Simulation summary

Compound; Symmetry; System; Method; Remark; Result
orthorhombic In4AlAsSb4; Imm2, #44; -; DFT (r2SCAN); doubtful: the gap is so narrow that the bands may be inverted; directionally averaged hole effective mass (harmonic mean) 0.058 m_e
rhombohedral Ta4MoS3Se7; R3m, #160; V_S^{×} defect (site 3 of 3), periodic cell with 45 atoms; HSE06+D3(BJ); -; N(E) within ~0.4 eV of EF 0.398 states/eV per atom
Pd2CuAgBr12; C2/m; -; rev-vdW-DF2; -; ΔEf -0.5 eV/atom
monoclinic V5S8; C2/m, #12; Li_V defect (site 1 of 3), 1/10 substitution; r²SCAN+rVV10; -; "net spin magnetic moment per cell 14 μB; largest on-site spin moment 1.907 μB"